r2SCAN gives substitutional In on the Ge site (InGe) in Sc2GeSe4 [I4_1/amd] (1 in every 4 substituted) a substitution energy of -0.9 eV.
HSE06 predicts that substitutional Mn on the Sc site (MnSc) (14-fold site) in Mg5Sc3 [Cmmm] (1 in every 12 substituted) has a substitution energy of 0.5 eV.
LDA gives substitutional Co on the Cu site (CoCu) in CsCu4S3 [P4/mmm] (1 in every 16 substituted) (remark: doubtful: it includes the strain energy of another functional's geometry) a substitution energy of 0.3 eV.
PBEsol+D3(BJ) gives substitutional Bi on the Se site (BiSe) (6-fold site) in BaCu4Se3 [Cmcm] (1 in every 12 substituted) (remark: doubtful: it includes the strain energy of another functional's geometry) a substitution energy of 1.5 eV.
MS-B86bl predicts that Al substituting for Si in GeSiC3 [R-3m] (1 in 8) (remark: doubtful: it includes the strain energy of another functional's geometry) has a substitution energy of 0.8 eV.
PBEsol gives substitutional Sb on the Pt site (SbPt) (site 1 of 2) in Ni3Ti-type TiPt3 (1 in every 24 substituted) a substitution energy of 1.9 eV.
PET-OMat-S (machine-learned potential) predicts that substitutional Au on the Cu site (AuCu) (next to 2 Al, 6 Cu, 2 Ni and 2 Pt) in Pt2Ni2Cu5Al [C2] (1 in every 15 substituted) has a substitution energy of 0.2 eV.
MS-B86bl predicts that Si substituting for Sb (site 1 of 3) in Sr2Ni3AuSb4 [C222] (1 in 12) (remark: doubtful: it includes the strain energy of another functional's geometry) has a substitution energy of 0.4 eV.